r2SCAN+rVV10//rev-vdW-DF2 predicts that the surface reaction SiH₂CH₃* → SiHCH₃* + H* on the Si-terminated IrSi(011) surface (axes b < a < c) (remark: not checked against measurements) has an energy of reaction with all species adsorbed separately of -0.36 eV.

CCSD(T)//ωB97X-D3(BJ) gives the polar dissociation of an isolated POF₃ molecule to POF₂⁺ and F⁻ by electron impact (remark: not checked against measurements) a thermochemical threshold at 0 K of 12.76 eV.

PBEsol on r2SCAN+rVV10 geometries gives a slab model of the monoclinic Hf₀.₅Zr₀.₅O₂ (110) surface (P21/c, free-standing, 8 cation layers) (Hf and Zr planes interleaved one by one, +1.5% applied biaxial strain, both faces bare) (remark: not checked against measurements) a γ_surf (mean of both faces, relative to the equally strained crystal) of 1.41 J m-2, a relative energy (unstrained monoclinic P21/c bulk taken as zero) of 448.3 meV per cation, a relative energy of the identically strained bulk counterpart (unstrained monoclinic P21/c bulk taken as zero) of 17.1 meV per cation and an absolute value of the vacuum-level discontinuity across the film of 0.03 eV.

DFT (PBEsol) predicts that wurtzite AlN with B on 12.5% of the cation sites (stress-free, one quasi-random Al42B6N48 cell, single domain) (remark: the same calculation in r2SCAN+rVV10 missed its lab check) has a piezoelectric coefficient d33 of 5.0 pm/V, a piezoelectric coefficient d31 of -2.1 pm/V, a piezoelectric coefficient d15 of -2.1 pm/V and an effective piezoelectric coefficient d33,f of a clamped film along c of 3.77 pm/V.

transition-state theory on r2SCAN+rVV10 predicts that the reaction N-H* + AlMe2(OiPr) → N-AlMe(OiPr)* + CH4 (first ligand exchange) on Si(100)-(2×1), with one NH2 and one H on each dimer, and every NH2 on the same side of the row (1.18 nm² cell) (remark: this method missed its lab check on barriers) has a base-10 log of the elementary-step rate constant, in s⁻¹, from the adsorbed initial state at 100 °C of -0.7, a base-10 log of the elementary-step rate constant, in s⁻¹, from the adsorbed initial state at 200 °C of 2.2, a base-10 log of the elementary-step rate constant, in s⁻¹, from the adsorbed initial state at 300 °C of 4.0 and a base-10 log of the elementary-step rate constant, in s⁻¹, from the adsorbed initial state at 400 °C of 5.4.

B2GP-PLYP-D3(BJ)//ωB97X-D3(BJ) predicts that gaseous FeCp(OH) (name: (cyclopentadienyl)(hydroxo)iron) (remark: not checked against measurements; a ground state's spin is unsure) has an IE_ad of 8.14 eV.

ωB97M-V//ωB97X-D3(BJ) gives gaseous ZrCl2(OiPr)⁻ (singlet, anion of: dichloro(isopropoxo)zirconium) a triplet energy relative to the singlet (without ZPE) of 0.27 eV.

r2SCAN on r2SCAN+rVV10 geometries gives a surface Ga atom (bonded to 4 O; 1.6 Å below the adsorbate-free surface's top heavy atom) beside the adsorbed product of the step O-ZnEt* + H2O → O-Zn(OH)* + C2H6 (earlier: ZnEt2 binds at O-H and loses Et as C2H6) on amorphous InGaZnO₄ surface at a coverage of 6.9 OH per nm² (coverage 0.86 × 10¹⁴ cm⁻²) (remark: one small patch, and a learned potential made the glass; the surface is metastable, as it has a lower form; the product may have lower forms) a net Bader charge of the gallium atom in the ground state of 1.86 e and a final-state Bader charge of Ga, including the core-hole charge of 2.23 e.

r2SCAN+rVV10 with HSE06 band edges gives the Br_{N} defect in h-boron nitride a q_max (stable charge states) of 2 e and a lowest stable charge state of -2 e.

DFT (r2SCAN) gives interstitial fluorine in amorphous indium gallium zinc oxide (In:Ga:Zn = 2:1:2) (fluoride site at q = -1, bond lengths F–Zn 2.06 and 2.09 Å, F–In 2.37 Å, EF at the CBM, relative to ½F₂) (remark: a learned potential made the glass; not checked against measurements; one site in one model) an E^f (q = -1) of -2.96 eV.

HSE06-D3(BJ)//r2SCAN+rVV10 predicts that the reaction [C6H4N3]* + HfCl4 → Cl* + [C6H4N3]HfCl3 at a full inhibitor layer of benzotriazole (bound by benzotriazole + OH* → C6H4N3* + H2O; 2.1 per nm²) on a-SiO₂ with a surface OH coverage of 4.1 per nm² (cell footprint 1.45 nm²) (remark: not checked against measurements; one patch of a glass that a learned potential made; the slab has a lower form) has an energy of the adsorbed products relative to the separated reactants of -0.29 eV and an overall reaction energy, separated reactants to separated products of 0.65 eV.

rev-vdW-DF2 gives Ni(iPr-amd)2 adsorbed on Si-terminated NiSi2(111) (iPr-amd: N,N'-diisopropylacetamidinate) a ZPE change on adsorption of 0.04 eV, a Bader charge on the adsorbate (net) of -1.20 e, a work-function difference between the surface with and without the adsorbate, one adsorbate per 1.54 nm² of -1.35 eV and a highest harmonic vibrational frequency of the adsorbate of 3100 cm-1.

r2SCAN+rVV10 gives the reaction H* + H* → H2(g) (recombinative desorption) at an atom of a step's edge and a top atom bonded to it (C-H and Si-H) on H-passivated 4H-SiC(0001) surface with bilayer steps (cell cross-section 2.62 nm² parallel to the surface) a transition-state interatomic distance of the H–H bond made in the reaction of 0.93 Å, a transition-state interatomic distance of the C–H bond broken in the reaction of 1.76 Å, a transition-state interatomic distance of the Si–H bond broken in the reaction of 1.75 Å and a lower bound on the magnitude of the imaginary frequency at the transition state of 989 cm-1.

hybrid DFT (HSE06) gives Mn-substituted polar orthorhombic Hf₀.₅Zr₀.₅O₂ with Mn on 6.25% of cation sites and 3.12% of the O sites vacant to compensate it (unstressed, disorder represented by a single Hf₁₅Zr₁₅Mn₂O₆₂ quasirandom cell) a mean strain-clamped static permittivity, electronic plus ionic of 22.4, a static relative permittivity εr along the long axis a at constant strain of 19.5, an ε22(0), electronic plus ionic, at fixed strain of 23.1 and a static relative permittivity εr along the polar c-axis at constant strain of 24.5.

r2SCAN-D4//ωB97X-D3(BJ) predicts that LaCl₂(SH) → LaCl(SH) + Cl (gas phase) (remark: not checked against measurements) has a BDE at 0 K of 5.30 eV.

LAK on r2SCAN geometries gives an H atom (of a hydroxyl; nearest O at 0.991 and 1.67 Å; its O has In at 2.08 Å (which has 5 O), In at 2.13 Å (6 O)) at interstitial H (charge -1; as a hydroxyl; nearest metals Ga at 2.4 Å, In at 2.6 Å, In at 2.6 Å, In at 2.6 Å and In at 2.9 Å) in amorphous oxide with a metal composition of In:Ga:Zn = 2:2:1 (remark: such values missed their lab check, which had only other elements; a learned potential made the glass; it may ionize in a larger cell; metals trap two of the electrons, and in HSE06 such forms are almost never as stable as charge +1) a ²H quadrupole coupling constant C_Q of 0.205 MHz and a quadrupole asymmetry parameter η of 0.06.

scalar-relativistic r2SCAN gives an isolated system of one neutral carbon atom and one neutral cadmium atom (lowest state identified, negative values mean the cadmium end is negative) an electric dipole moment μ(r = 0.15 Å) of -0.60 D, an electric dipole moment μ(r = 0.2 Å) of -1.26 D, an electric dipole moment μ(r = 0.25 Å) of -1.07 D, an electric dipole moment μ(r = 0.3 Å) of 0.73 D, an electric dipole moment μ(r = 0.35 Å) of 0.37 D and an electric dipole moment μ(r = 0.4 Å) of -0.23 D.

B2GP-PLYP-D3(BJ)//ωB97X-D3(BJ) predicts that the gas-phase dissociative electron attachment e⁻ + InH2(NHMe) → InH2 + NHMe⁻ (remark: not checked against measurements) has a thermochemical threshold at 0 K of 2.64 eV.

rev-vdW-DF2 predicts that an adlayer of atomic Si on Si-terminated MnP-type RhSi(011) (axes b < a < c) (1.58 nm² cell) (remark: not checked against measurements; lies above a mixture of thinner and denser layers in rev-vdW-DF2) has an adsorbate formation energy averaged over the layer, 5.1 nm⁻², with chemical potentials set by SiH₄(g) and H₂(g) of -0.35 eV.

r2SCAN+rVV10 predicts that wurtzite Al0.75Sc0.25N with B on 8.33% of the cation sites ((0001) film at -3% biaxial strain, one quasi-random Al32Sc12B4N48 cell) has a ρ of 3.435 g/cm^3, an effective polar optical phonon frequency in the plane normal to c of 606 cm-1 and an effective polar phonon frequency along c of 585 cm-1.

scalar-relativistic PBE0 predicts that an isolated system of one neutral nickel atom and one neutral arsenic atom (lowest electronic state found, relative to the separated-atom limit) (remark: not checked against measurements) has a potential energy of interaction with the atoms 2 Å apart of -1.919 eV.

hybrid DFT (HSE06) gives a nearest-neighbor V_{O}–V_{O} pair in corundum (aluminium oxide) (charge +1, spin 1/2, about Ci symmetry, nucleus: Al with 4 O at 1.85 to 1.97 Å, 3.27 Å from the atom with the most spin, mean of 2 alike) an aluminum-27 nuclear quadrupole coupling eQV_zz/h of 8.53 MHz, a η of 0.63, a site spin magnetisation (Voronoi-cell integration) of 0.098 electrons, an atomic s spin population ρs (PAW sphere) of -0.010 electrons, an atomic p spin population ρp (PAW sphere) of 0.007 electrons and a d-orbital spin population in the atom's PAW sphere of 0.007 electrons.

PBEsol (partly with r2SCAN force constants) + T-matrix and Boltzmann transport gives the C_{Si} defect in zinc-blende Ge₀.₅Si₀.₅ (modeled as ordered, uncharged defects at 1E20/cm³) (remark: the same calculation in r2SCAN missed its lab check; the real, disordered material conducts heat much less well) a mean phonon-defect scattering rate τ⁻¹ at 0.5 THz from the force-constant perturbation VK alone of 0.0016 ns⁻¹, a mean phonon-defect scattering rate τ⁻¹ at 1 THz from the force-constant perturbation VK alone of 0.038 ns⁻¹, a mean phonon-defect scattering rate τ⁻¹ at 1.5 THz from the force-constant perturbation VK alone of 0.32 ns⁻¹, a mean phonon-defect scattering rate τ⁻¹ at 2 THz from the force-constant perturbation VK alone of 2.6 ns⁻¹, a mean phonon-defect scattering rate τ⁻¹ at 3 THz from the force-constant perturbation VK alone of 59 ns⁻¹ and a mean phonon-defect scattering rate τ⁻¹ at 4 THz from the force-constant perturbation VK alone of 69 ns⁻¹.

B3LYP-D4/C-PCM with no outer waters predicts that aqueous [Ni(C6H4NO2)(H2O)4]⁺ (octahedral, triplet, ligand bound by 1 carboxyl O and 1 ring N; ligand, in any protonation state: picolinate) has a r(O–H) for the most positive H of 0.971 Å, a ZPVE of 504.9 kJ mol⁻¹ and a number of atoms coordinated to Ni of 6.